{"compound": "MnRh₅Y₃", "space_group": "No. 148", "method": "PBE", "ΔE_f [eV per atom]": -0.6}